Computed values

Calculations on the band of the C-H stretch of CH bonded to two C and O (one mode per cell) at the reacting site after the step O-HfCl3* + iPrOH → O-HfCl2(OiPr)* + HCl (earlier: HfCl4 binds at O-H and loses Cl as HCl) on (101) surface of α-cristobalite SiO2 with 4.9 Q³ silanols/nm² (cell covering 1.6 square nanometres) with rev-vdW-DF2 (remark: not checked against measurements; the product may have lower forms) yield an IR intensity per cell from the dynamic dipole normal to the surface of 14 km/mol.